formula & symmetry & case & method & remark & result \\
\hline
the reaction CH3CH2OH* → CH2CH2OH* + H* on Ni(111) & - & - & harmonic transition-state theory on r2SCAN+rVV10//rev-vdW-DF2 & the same calculation in rev-vdW-DF2 missed its lab check on barriers & 200 °C forward rate constant, log10(k/s⁻¹) 5.0; 300 °C forward rate constant, log10(k/s⁻¹) 6.2; 400 °C forward rate constant, log10(k/s⁻¹) 7.0; log₁₀(k_−1/s⁻¹), reverse step, per site with θ = 1 for each reacting adsorbate, T = 300 °C 7.2; log10 γ at 300 °C, γ = reaction probability per gas-surface collision -3.2 \\
the gas-phase dissociation ZnFCl⁺ → ZnCl⁺ + F & - & - & ωB97M-V//ωB97X-D3(BJ) & not checked against measurements & 0 K dissociation energy 2.02 eV \\
rutile GeO2 & P42/mnm, #136 & Y_Ge, charge -1, atom: O with 2 Ge at 1.82 Å and 1 Y at 2.13 Å, 2.1 Å from the defect & r2SCAN ΔSCF & such values missed their lab check & O 1s core-level binding energy shift from the defect-free crystal -1.10 eV; O 1s BE shift due to initial-state effects, relative to the perfect lattice -1.32 eV; core-hole screening component of the oxygen 1s XPS chemical shift vs. the defect-free crystal 0.22 eV \\
InGaZnO4 in the amorphous state & - & In atom (bonded to 5 O; to 6 O without the defect; 2.65 Å from the defect) at an O vacancy holding one H (charge +1; as H on metal; the missing O was bonded to 2 In and 2 Zn; nearest metals In at 2.0 Å, Zn at 2.2 Å, Zn at 2.2 Å, In at 2.6 Å and Zn at 3.2 Å) & r2SCAN & such values missed their lab check, which had only other elements; a learned potential made the glass & indium-115 quadrupolar coupling C_Q 177 MHz; η (EFG) 0.21 \\
neutral Ge–Si bond hydrolysis in Ge(OH)2F–SiH3 (SiGe cluster model) in water & - & competing associative path, not the lowest found, 3 extra explicit waters, pure water & r2SCAN-D4/SMD//B3LYP-D4 & this method missed its lab check; the vibrations don't confirm a saddle; ωB97M-V's barriers for Ge and SiGe are far above those from measured etch rates & effective activation Gibbs energy at 25 °C (maximum rise above the lowest preceding minimum, reactants included) 172.9 kJ mol⁻¹ \\
(101) surface of α-cristobalite SiO2 with 4.9 Q³ silanols/nm² & - & band of the antisymmetric C-H stretch of CH2 bonded to C and Si (mixed with the antisymmetric C-H stretch of CH2 bonded to two C; one mode per cell) at the reacting site after the step O-H* + Si(nPr)Cl3 → O-Si(nPr)Cl2* + HCl, lateral cell size 1.6 nm² & PBEsol & such values missed their lab check in r2SCAN+rVV10; the product may have lower forms & ω_harm 2975 cm⁻¹ \\
amorphous Al2O3 with 7.2 OH per nm² & - & reaction HfI4 → HfI3* + I*, 1.11 nm² cell & r2SCAN+rVV10 & not checked against measurements; one patch of a glass that a learned potential made; other bonds change too; the slab has a lower form & final-state energy with products adsorbed, relative to reactants at infinite separation -2.16 eV \\
MoOCl4(ads) → MoOCl3(ads) + Cl(ads) on Mo(110) at a B precoverage of 23.2 nm⁻² & - & simulation cell of 1.12 nm² in the surface plane & harmonic transition-state theory on RPBE//rev-vdW-DF2 & an adsorbed state may be short-lived & 200 °C forward rate constant, log10(k/s⁻¹) 8.4; 300 °C forward rate constant, log10(k/s⁻¹) 9.1; 400 °C forward rate constant, log10(k/s⁻¹) 9.5 \\
Ti at the coincidence interface of Cu(111) with Ti(0001) & - & 1 solute per 0.66 nm², 4:3 surface unit cell match, twist angle 30°, Ti strain -0.6% and -0.6% & RPBE & not checked against measurements; an idealized interface, with no sites tried inside the Ti & solute binding energy at the most stable site relative to a substitutional site in bulk Cu, negative if bound -0.09 eV \\
reaction chain-C6* → CCCC* + C2* on Si-terminated MnP-type RhSi(011) (axes b < a < c) & - & chain-C6: a chain of bare carbon atoms & rev-vdW-DF2 & - & breaking C–C bond length in the transition state 2.07 Å; rigid-slab imaginary frequency at the first-order saddle point, given as a positive number 458 cm⁻¹; net Bader charge of the adsorbate at the transition state -2.58 e; ZPE(TS) − ZPE(reactant state) -0.10 eV \\
AlCl3 on bare Si(111)-(2×2) featuring adatoms and rest atoms & - & molecular adsorbate, areal density 0.65 nm⁻² & r2SCAN+rVV10 & - & adsorbate charge state from Bader charge analysis (net charge, electron gain negative) -0.14 e; shift in the local vacuum level above the surface upon adsorption 0.92 eV \\
Hf2Ni2Sn & P42/mnm, #136 & r2SCAN-optimized geometry & r2SCAN+SOC & - & ballistic conductance per unit area across the (001) plane 0.310 ×10¹⁵ S/m²; ballistic conductance per unit area across the (100) plane 0.214 ×10¹⁵ S/m²; ballistic conductance per unit area across the (110) plane 0.211 ×10¹⁵ S/m²; ballistic conductance per unit area across the (101) plane 0.277 ×10¹⁵ S/m²; ballistic conductance per unit area across the (111) plane 0.262 ×10¹⁵ S/m² \\
Ru(0001), with a full layer of H in fcc hollows & - & C atom (bonded to 2 H, N and C) of intact adsorbed BuNH2, coverage 0.99 per nm² & PBEsol ΔSCF on r2SCAN+rVV10 geometries & not checked against measurements; the hole is probably overscreened in this small cell & core-level C 1s binding-energy shift (relative to C bonded to 2 H, N and C in gaseous BuNH2, after adding the adsorbate-free surface's work function) -0.42 eV \\
a-Si3N4 surface bearing 4.3 NH2 groups and 4.3 NH groups per nm² & - & HfCl4 adsorbed on a full inhibitor layer of hexafluoroacetylacetone (enol) (bound by Hhfac + NH2* → C5HO2F6* + NH3; 1.7 per nm²), less one molecule per cell,, 1.16 nm² supercell, gas pressure 10 Pa & transition-state theory on HSE06-D3(BJ)//r2SCAN+rVV10 & not checked against measurements; one patch of a glass that a learned potential made; the slab has a lower form; with estimated vibrations & log10 of the equilibrium fractional coverage by the intact molecule at 250 °C, ignoring reactions 0.0 \\
loss of OH from MoO(OH)2 to give MoO(OH) in the gas phase & - & - & CCSD(T)//ωB97X-D3(BJ) & not checked against measurements; some of this molecule's thresholds have a large triples correction; a ground state's spin is unsure & bond dissociation energy (BDE) at 0 K 4.36 eV \\
Cu & Fm-3m, #225 & He–vacancy complex & r2SCAN+rVV10 on rescaled r2SCAN geometries & not checked against measurements & base-10 logarithm of the number of vacancies per host atom needed to bind half of the helium atoms at 100 °C -36.2; base-10 logarithm of the number of vacancies per host atom needed to bind half of the helium atoms at 400 °C -19.9; base-10 logarithm of the number of vacancies per host atom needed to bind half of the helium atoms at 800 °C -12.4 \\
gas-phase dissociation ZnMeCl → ZnCl + CH3 & - & - & B2GP-PLYP-D3(BJ)//ωB97X-D3(BJ) & not checked against measurements & bond dissociation energy (BDE) at 0 K 3.12 eV \\
wurtzite AlN with P on 4.17% of the anion sites & - & stress-free, Al48P2N46 cell, single domain & r2SCAN+rVV10 & not checked against measurements & piezoelectric modulus e33 1.52 C m⁻²; piezoelectric modulus e31 -0.54 C m⁻²; piezoelectric modulus e15 -0.29 C m⁻²; e31,f -0.96 C m⁻² \\
HfAl & Cmcm, #63 & single Hf self-diffusion hop by the vacancy mechanism, migration path of 3.28 Å, initial-to-final site vector (0.5, 0.17, 0.5) in crystal coordinates & PBEsol & not checked against measurements & forward hop barrier 1.61 eV \\
Al(CH3)2ClF/RuAl(100) (Al-terminated) & - & - & r2SCAN+rVV10//rev-vdW-DF2 & the same calculation in rev-vdW-DF2 missed its lab check & formation energy with Al(s), CH4(g), HCl(g), HF(g) and H2(g) as reference species -4.04 eV \\
Al vacancy on Al-terminated θ-CuAl2(001) & - & unreconstructed, termination with the lowest surface energy & PBEsol & the same calculation in r2SCAN missed its lab check on pure metals' adatoms & activation energy for migration 0.66 eV; activation energy for diffusion (formation + migration), stoichiometric crystal at 300 °C 1.39 eV \\
the gas-phase dissociative ionization e⁻ + Hf(NMe2)2 → Hf(NMe2) + NMe2⁺ + 2 e⁻ & - & - & PBE0-D3(BJ)//ωB97X-D3(BJ) & not checked against measurements; a ground state's spin is unsure; the ion is taken intact, though it has a lower isomer & thermodynamic threshold (T = 0 K) 12.50 eV \\
surface reaction SiH2Cl2_ads → SiH2Cl_ads + Cl_ads on C54-type TiSi2(131) terminated by both Si and Ti atoms (axis convention a < b < c) & - & - & rev-vdW-DF2 & this method missed its lab check; it probably has a faster way to split & forward activation barrier from the adsorbed reactant 0.36 eV; energy of the activated complex relative to the reactant in the gas phase -1.29 eV \\
gaseous RhI3 & - & name: rhodium triiodide & r2SCAN-D4//ωB97X-D3(BJ) & not checked against measurements; a ground state's spin is unsure; probably a little low, as the bonds to iodine come out too short & vertical electron affinity 2.71 eV \\
hydroxylated anatase TiO2(001), with 4.7 terminal OH per nm², after replacing 4.7 OH per nm² by F & - & reaction OH(surface) + 1/2 F2(g) → F(surface) + 1/2 O2(g) + 1/2 H2(g), 1.28 nm² cell & r2SCAN+rVV10 & not checked against measurements & cumulative average reaction energy up to this coverage, starting from zero -0.67 eV \\
indium gallium oxide (amorphous, 3 In per 1 Ga) & - & O atom (bonded to 4 In at 2.03 to 2.50 Å), quenched, defect-free, sample ID 3 & LAK on r2SCAN geometries & such values missed their lab check; a learned potential made the glass & NQCC C_Q for ¹⁷O 3.14 MHz \\
BH2N(C(CH3)(NCH3))(CH3) adsorbate on the Rh(111) slab & - & - & rev-vdW-DF2 & - & adsorption-induced change in zero-point energy -0.03 eV; sum of net atomic Bader charges over the adsorbate 0.03 e; adsorption-induced work function change at a coverage of one adsorbate per 1.01 nm² -1.78 eV; highest unscaled harmonic adsorbate frequency ω_max 3090 cm⁻¹ \\
O vacancy near the o-Hf0.5Zr0.5O2(100)/a-SiO2 interface & - & 1.8 Å into the amorphous SiO2 from interface 1, total charge 0, reaction: Si-Si + H2 → Si-H + H-Si & r2SCAN+rVV10 & one path at one site in one model; not checked against measurements & energy of the initial state with respect to the neutral site plus free H2 0.03 eV; E_TS − E(site⁰) − E(H2, gas) 2.38 eV \\
the first transition state in the aqueous cleavage of the Ti-N bond of Ti(OH)3-NHTi(OH)3 (a cluster model of the oxidised surface of a nitride of Ti) by acetic acid & - & 3 further explicit waters, etchant at 1 mol/L, a path on which the metal first binds the new group; at this point: Ti-O forms & B3LYP-D4/C-PCM & - & interatomic distance r(Ti-N) for the bond to the departing group 2.089 Å; magnitude of the unstable-mode frequency 40 cm⁻¹; interatomic distance r(Ti-O) for the developing bond 3.007 Å; entering group–reaction centre–leaving group angle 68 ° \\
R3m InGaZnO4 with Hf substituted for 6.25% of the In atoms (7.7×10²⁰ cm⁻³) & - & crystal with Ga and Zn in separate layers, periodic array of neutral dopants, at the undoped r2SCAN lattice, site symmetry 3m, no spin-orbit coupling & r2SCAN & the same calculation in HSE06 missed its lab check; another form is close in energy, and other methods may prefer it & calculated doping-induced change in the separation of the host-like conduction and valence band edges 0.021 eV \\
bixbyite Y2O3 & - & As_O & r2SCAN with HSE06 band edges & this method missed its lab check on levels & no-phonon line energy for hole trapping by the defect in charge state -1 3.39 eV; Franck–Condon relaxation energy on hole trapping by the -1 charge state 0.98 eV; mean phonon energy E_ph for capture of a hole by the -1 charge state 51 meV; lower bound on the electron–phonon coupling strength (Huang–Rhys S) for hole capture at defect charge -1 19.2; classical activation barrier to radiationless hole capture at a centre of charge -1 1.48 eV; emission bandwidth at 300 K for hole capture by a center of charge -1 0.61 eV \\
the reactant complex of the gas-phase reaction MoOCl4 + SiF(OH)(OSiH3)2 → MoO(OSiF(OSiH3)2)Cl3 + HCl & - & singlet; second reactant: a molecular model of a silanol beside a fluoride; surface modeled: silica & ωB97X-D3(BJ) & - & interatomic distance R(Mo-Cl) for the bond cleaved during the reaction 2.30 Å; Mo–Cl Mayer BO (bond cleaved in the reaction) 1.05; interatomic distance R(H-O) for the bond cleaved during the reaction 0.97 Å; H–O Mayer BO (bond cleaved in the reaction) 0.90; Mo-O bond distance (bond that forms during the reaction) 2.42 Å; molybdenum-oxygen bond order from Mayer analysis for the bond that the reaction forms 0.20 \\